CuInGeS4 in I-4, ε_biax = +3% in the (100) plane, all other strains zero by DFT (r2SCAN) → mean nearest-neighbor separation 2.299 Å, min. S–1NN distance 2.249 Å, d_max from S to its first coordination shell 2.516 Å
MgCdZnS3 in Imm2 by DFT (r2SCAN) (remark: without LO-TO splitting) → highest optical phonon frequency at Γ 372 1/cm
CsK3H4 in I4/mmm, under 4.5 GPa pressure by DFT (PBEsol) (remark: without LO-TO splitting) → highest optical phonon frequency at Γ 898 1/cm
ZnLu2O4 in Fd-3m by DFT (r2SCAN) (remark: doubtful) → mean κ_lat (T = 300 K) 9.227 W m⁻¹ K⁻¹, lattice thermal conductivity (κxx + κyy + κzz)/3 at 300 K with one isotope per element 9.260 W m⁻¹ K⁻¹
In4AlPAs4 in Imm2, uniaxial [100] strain of +3% by PET-OMAD-S (machine-learned potential) (remark: without LO-TO splitting) → highest optical phonon frequency at Γ 334 1/cm
TaNb2Al in P4/mmm by PBEsol+DMFT → largest long-lived d-shell local moment in the paramagnetic state 0.086 μ_B, largest instantaneous d-shell magnetic moment 1.749 μ_B, ratio of the quasiparticle effective mass to the band mass 1.086
Mg3SSe2 in Immm, -1% isotropic strain within the (001) plane by DFT (PBEsol) → atomic volume 19.0 Å³/atom
MnSi2 in Fm-3m by DFT (r2SCAN) → calculated density 4.374 g/cm^3, mean nearest-neighbor separation 2.393 Å, a-axis length 5.526 Å, average nearest-neighbor distance at the 8-coordinate Mn site 2.393 Å [experiment: MnSi2 (phase not stated): density = 5.24 g/cm³ (286 K)]
MgRuNiAl in F-43m by hybrid DFT (HSE06) → C44 106.5 GPa, isotropic Poisson ratio (VRH) 0.245, longitudinal sound velocity vl (polycrystalline) 6.561 km s⁻¹, transverse elastic wave velocity in the polycrystal 3.815 km s⁻¹, Debye temperature derived from elastic moduli 534.7 K
Ba3Sr5Ge16 in Pm by DFT (PBEsol) → heat of formation -0.51 eV/atom
IrAlS in Pmn21 by SOGGA → lowest zone-center optical phonon frequency (negative if imaginary) 91.80 1/cm
MgNb2Ni3 in P4/mmm, +0.8% isotropic strain within the (001) plane by DFT (PBEsol) → near-Fermi-level density of states (DOS, window half-width ≈ 0.2 eV) 0.736 states/eV per atom, elastic strain energy 1.346 meV per atom, average in-plane stress (tensile positive) 1.715 GPa